{"compound": "diamond-cubic Ge", "system": "point defect Nb_Ge, q = +1, Nb relaxed off-site to a vacancy–interstitial-like geometry, no electron–phonon scattering, defect density 1e20 cm⁻³", "method": "PBEsol (partly with r2SCAN force constants) + T-matrix and Boltzmann transport", "remark": "the same calculation in r2SCAN missed its lab check on dopants that give free carriers; rough, as its electronic state depends on the k-points; the host's gap nearly or wholly closes in this functional; rough, as an atom is too loosely held to be harmonic; the force constants are rough; sensitive to a small gap between the defect's levels", "mean phonon-defect scattering rate from the mass change alone (0.5 THz) [ns⁻¹]": 0.0011, "mean phonon-defect scattering rate from the mass change alone (1 THz) [ns⁻¹]": 0.022, "mean phonon-defect scattering rate from the mass change alone (1.5 THz) [ns⁻¹]": 0.24, "mean phonon-defect scattering rate from the mass change alone (2 THz) [ns⁻¹]": 2.0, "mean phonon-defect scattering rate from the mass change alone (3 THz) [ns⁻¹]": 2.1, "mean phonon-defect scattering rate from the mass change alone (4 THz) [ns⁻¹]": 0.62}
{"compound": "B4 ZnO", "system": "point defect Pb_Zn, neutral, defect concentration 1 × 10²⁰ cm⁻³", "method": "PBEsol (partly with r2SCAN force constants) + T-matrix and Boltzmann transport", "remark": "the same calculation in r2SCAN missed its lab check", "mean phonon-defect scattering rate from the mass change alone (1.5 THz) [ns⁻¹]": 15, "mean phonon-defect scattering rate from the mass change alone (2 THz) [ns⁻¹]": 110, "mean phonon-defect scattering rate from the mass change alone (3 THz) [ns⁻¹]": 28, "mean phonon-defect scattering rate from the mass change alone (4 THz) [ns⁻¹]": 24}
{"compound": "Si-I", "system": "point defect Rh_Si, neutral charge state, 1 unpaired electron, defect concentration 1 × 10²⁰ cm⁻³", "method": "r2SCAN + T-matrix and Boltzmann transport", "remark": "this method missed its lab check; leaves out scattering by the defect's spin or reorientation; rough, as its electronic state depends on the k-points", "mean phonon-defect scattering rate from the mass change alone (1 THz) [ns⁻¹]": 0.22, "mean phonon-defect scattering rate from the mass change alone (1.5 THz) [ns⁻¹]": 1.4, "mean phonon-defect scattering rate from the mass change alone (2 THz) [ns⁻¹]": 7.0, "mean phonon-defect scattering rate from the mass change alone (3 THz) [ns⁻¹]": 210, "mean phonon-defect scattering rate from the mass change alone (4 THz) [ns⁻¹]": 93, "mean phonon-defect scattering rate from the mass change alone (6 THz) [ns⁻¹]": 55}
{"compound": "m-HfO2", "system": "point defect Ni_Hf, defect charge -2, spin moment 2 μB, concentration 1·10²⁰ cm⁻³, neglecting scattering by free electrons and holes", "method": "r2SCAN + T-matrix and Boltzmann transport", "remark": "this method missed its lab check on dopants that give free carriers; leaves out scattering by the defect's spin or reorientation; the host's anharmonic force constants fit less well than usual", "mean phonon-defect scattering rate from the mass change alone (1.5 THz) [ns⁻¹]": 0.48, "mean phonon-defect scattering rate from the mass change alone (2 THz) [ns⁻¹]": 1.5, "mean phonon-defect scattering rate from the mass change alone (3 THz) [ns⁻¹]": 9.6, "mean phonon-defect scattering rate from the mass change alone (4 THz) [ns⁻¹]": 33, "mean phonon-defect scattering rate from the mass change alone (6 THz) [ns⁻¹]": 47, "mean phonon-defect scattering rate from the mass change alone (8 THz) [ns⁻¹]": 34}
{"compound": "rutile SnO2", "space_group": "No. 136", "system": "point defect La_Sn, q = -1, n_def = 1 × 10²⁰ cm⁻³, no scattering by free carriers", "method": "r2SCAN + T-matrix and Boltzmann transport", "remark": "this method missed its lab check on dopants that give free carriers", "mean phonon-defect scattering rate from the mass change alone (1.5 THz) [ns⁻¹]": 0.027, "mean phonon-defect scattering rate from the mass change alone (2 THz) [ns⁻¹]": 0.11, "mean phonon-defect scattering rate from the mass change alone (3 THz) [ns⁻¹]": 1.3, "mean phonon-defect scattering rate from the mass change alone (4 THz) [ns⁻¹]": 3.3, "mean phonon-defect scattering rate from the mass change alone (6 THz) [ns⁻¹]": 3.1, "mean phonon-defect scattering rate from the mass change alone (8 THz) [ns⁻¹]": 2.1}
{"compound": "c-BN", "system": "point defect La_B, q = +2, n_def = 1 × 10²⁰ cm⁻³, no scattering by free carriers", "method": "PBEsol (partly with r2SCAN force constants) + T-matrix and Boltzmann transport", "remark": "the same calculation in r2SCAN missed its lab check on dopants that give free carriers; from a small supercell, whose images affect the defect strongly", "mean phonon-defect scattering rate from the mass change alone (3 THz) [ns⁻¹]": 4.3, "mean phonon-defect scattering rate from the mass change alone (4 THz) [ns⁻¹]": 26, "mean phonon-defect scattering rate from the mass change alone (6 THz) [ns⁻¹]": 1000, "mean phonon-defect scattering rate from the mass change alone (8 THz) [ns⁻¹]": 170, "mean phonon-defect scattering rate from the mass change alone (12 THz) [ns⁻¹]": 60, "mean phonon-defect scattering rate from the mass change alone (16 THz) [ns⁻¹]": 59}